Simulation summary

1. B2 nickel monoaluminide, (110) surface plane, 6.1 Å film: EAM (force field) surface energy 1.9 J/m2
2. ordered Ga0.5Al0.5N [Pmc2_1, orthorhombic], neutral nitrogen-site vacancy (VN) (site 2 of 2), 32-atom cell: PBE (remark: doubtful: the moment doesn't fit the electron count, so bands are partly filled on this k-mesh) net spin moment of the cell 0.851 μB, largest spin moment on one atom 0.128 μB